At the PBEsol level, Ca5Au4Al (P4/mmm) shows a density of states within about 0.2 eV of the Fermi energy of 0.660 states/eV per atom.
At the r2SCAN level, Cu6GaSb (Pmm2) (at 15 GPa) shows a density of states within about 0.2 eV of the Fermi energy of 0.241 states/eV per atom.
At the HSE06 level, Ge2Te5 (C2/m, No. 12) (applied [100]–[010] shear of +3.6%) shows a calculated band gap Eg of 0.75 eV.
According to LDA, intermetallic Au2InBi2 (P63/mmc, No. 194) has a density of states within about 0.2 eV of the Fermi energy of 0.368 states/eV per atom.
According to HISS, intermetallic CoPt7 (Fm-3m, No. 225) (remark: doubtful) has an incompressibility of 263 GPa.
According to r2SCAN, Cd5ZnS4TeSe (Pm, No. 6) has an a-axis length of 5.951 angstrom, a unit-cell parameter b of 4.194 angstrom, a c-axis lattice parameter of 12.69 angstrom, a density ρ of 5.045 g/cm3, a ⟨dNN⟩ of 2.525 angstrom and a lattice angle β of the conventional cell of 90.17 degrees.
According to r2SCAN, potassium barium tantalum oxide (K2BaTa2O7) (I4/mmm, No. 139) has an electron effective mass of 0.46 m_0.
According to r2SCAN, rock-salt GaAs (Fm-3m) (on the lattice of GaP) has a density of states within about 0.2 eV of the Fermi energy of 0.465 states/eV per atom and a mean carrier speed at the Fermi energy of 9.762 10⁵ m/s.
At the HSE06 level, beryllium arsenide (BeAs2) (C2/c, No. 15) (+1.6% (001) biaxial strain) shows an a-axis length of 10.82 angstrom, a unit-cell parameter b of 10.82 angstrom, a c-axis lattice parameter of 8.285 angstrom, a density ρ of 4.601 g/cm3, a ⟨dNN⟩ of 2.244 angstrom and a minimum distance from As to its nearest neighbors of 2.216 angstrom.
According to r2SCAN, magnesium niobium oxide (Mg3Nb2O8) (C2/m, No. 12) (-1% uniaxial deformation along [100]) has a photon energy at which the absorption coefficient reaches 10 μm⁻¹ of 5.290 eV, a R at 589 nm of 11.43 %, a refractive index at 589 nm of 2.022, an absorption index k at 589 nm of 0.000, a refractive index at 193 nm of 2.244 and an absorption index k at 193 nm of 1.022.
At the mBJ level, scandium aluminum nitride (Sc3AlN4) (P21/m, No. 11) shows a calculated band gap Eg of 1.25 eV.
At the PBEsol level, Rb2TiClBr5 (I4mm, No. 107) (remark: doubtful) shows a direction-averaged hole mass mh (harmonic mean) of 1.035 m_0.
At the PET-OMat-S (machine-learned potential) level, intermetallic PrCuAl3 (I4mm, No. 107) shows a ΔHf of -0.48 eV per atom.
At the rVV10 level, C10H6N4O4 (Fmmm) (remark: doubtful) shows an electron effective mass of 1.46 m_0.
At the rSCAN level, intermetallic Pd3In (Pm-3m, No. 221) (+1.2% (110) biaxial strain) shows a density of states within about 0.2 eV of the Fermi energy of 0.756 states/eV per atom, a mean carrier speed at the Fermi energy of 3.685 10⁵ m/s, a strain energy per atom of 3.153 meV atom⁻¹ and an average in-plane stress (tensile positive) of 2.684 GPa.
At the PBEsol level, Ag5SbO4Se (P4/nmm, No. 129) shows a volume of 16.6 Å^3/atom.
According to r2SCAN, vacancy-ordered double perovskite Rb2SnCl6 (Fm-3m) (on the lattice of Cs2SnCl6) has an incompressibility of 7 GPa.
At the PBEsol level, yttrium silver selenide (YAgSe2) (C2/m, No. 12) shows a minimum optical phonon frequency ω_min at the Γ point (imaginary modes negative) of 54.09 cm-1, a mean high-frequency relative permittivity of 8.682 and a directionally averaged long-wavelength refractive index of 2.947.
According to r2SCAN, Ba2CuSi2O7 (P-421m, No. 113) has a largest atomic spin magnetic moment of 0.700 μB.
At the r²SCAN+D3(BJ) level, zirconium nickel arsenide (ZrNiAs) (Cmcm, No. 63) shows a volume of 16.6 Å^3/atom.
According to SevenNet-0 (machine-learned potential), Li2PbNb2O7 (I4/mmm) has a volume of 12.4 Å^3/atom.
As measured, CdS (wurtzite, P63mc) has a band gap of 2.45 eV. At the LDA+SOC level, rocksalt cadmium monosulfide shows a calculated band gap Eg of 0.00 eV.
At the r²SCAN+rVV10 level, Ru2GeSi (P21, No. 4) (-1.2% (010) biaxial strain) shows a volume of 13.5 Å^3/atom.
According to r²SCAN+D3(BJ), C2Cl4N3P (Cmcm, No. 63) has an a-axis length of 7.014 angstrom, a unit-cell parameter b of 12.80 angstrom, a c-axis lattice parameter of 8.616 angstrom, a density ρ of 2.051 g/cm3 and a ⟨dNN⟩ of 1.560 angstrom.
At the r2SCAN level, lead cadmium tin telluride (Pb2CdSnTe4) (Imma, No. 74) (46% unlike-species pairs, Imma ordering) (remark: doubtful) shows a density of states within about 0.4 eV of the Fermi energy of 0.094 states/eV per atom.
According to PBEsol, manganese aluminum germanide (MnAl6Ge2) (P-62m, No. 189) has an incompressibility of 94 GPa.
According to r2SCAN, Al5NAs2Sb2 (Cm, No. 8) (at 2 gigapascals) has an a-axis length of 6.782 angstrom, a unit-cell parameter b of 4.035 angstrom, a c-axis lattice parameter of 16.46 angstrom, a density ρ of 4.037 g/cm3, a ⟨dNN⟩ of 2.302 angstrom and a minimum distance from Sb to its nearest neighbors of 2.551 angstrom.
At the PBEsol level, Co3Ni7 (Amm2) (+2% uniaxial strain along [100], other dimensions held) shows a total magnetic moment per atom of 0.95 μB per atom.
At the PBEsol level, rhombohedral BiAlO3 shows a calculated Eg (direct) of 2.924 eV.
According to PET-OMat-S (machine-learned potential), intermetallic ScPtNiGa (P63mc, No. 186) has an incompressibility of 126 GPa.
According to PBEsol, platinum bismuth arsenide (Pt16BiAs) (C2/m, No. 12) has an average As-site bond length (12 nearest neighbors) of 2.788 angstrom.
According to MS2, tantalum vanadium lead silicide (Ta4V6PbSi) (P-3m1, No. 164) (keeping the Ta4V6GeSi lattice) has a density of states within about 0.4 eV of the Fermi energy of 0.990 states/eV per atom.